Calculated properties

- SrCaCr2O8 (space group I-4m2, tetragonal): r2SCAN shifted to the HSE06 gap ordinary refractive index at 589 nm 2.05, nc(589 nm) 2.17
- CdZr4(PO4)6 (space group R-3, rhombohedral): HSE06 calculated direct band gap 5.88 eV, calculated SOC-corrected band gap 5.88 eV
- Li3CuNp2Se6 (space group C2/m, monoclinic): HSE06 calculated band gap Eg 1.54 eV
- La6Cu5Au (space group Immm): r²SCAN ε1 at 633 nm -1.4, imaginary part of the dielectric function at 633 nm 16
- KNaMg2Sb2 (space group P4mm, tetragonal): r2SCAN+rVV10 ΔHf -0.68 eV per atom
- C12H9AuCl3N3 (space group P-1, triclinic): HSE06 calculated direct band gap 2.37 eV, calculated SOC-corrected band gap 2.39 eV, calculated direct gap Eg,dir with spin-orbit coupling included 2.42 eV
- TiNi2Cu (space group I4/mmm, tetragonal): r²SCAN CIE 1976 lightness 80, CIELAB a* 0.00, CIELAB b* (+ yellow, − blue) 0.00, metric chroma C*ab 1
- YNi5Zn7 (space group Imm2): r²SCAN ρλ product along the least favorable axis 22.8 ×10⁻¹⁶ Ω m²